With PET-MAD-S 1.6+D3(BJ) (machine-learned potential), we obtain for MgHgZn2Te2Se2 (P1) a bulk elastic modulus of 49 GPa. Calculations on a (111) slab of La6In2N (roughly 12 angstroms thick, using the ordered phase's crystallographic axes, outermost indium atoms replaced by iron) with DFT-PBEsol yield a vacuum work function of 3.15 eV. Calculations on Sr3Sn2GeF18 (R32) with SevenNet-l3i5+D3(BJ) (machine-learned potential) yield a volume of 16.6 Å³/atom. With r2SCAN0, we obtain for Ga incorporated on the Sn sublattice (site 2 of 2) in MgGeSn2O6 (R3) (1-in-8 replacement) (remark: doubtful) a computed max. energy gap near E_F of 2.356 eV.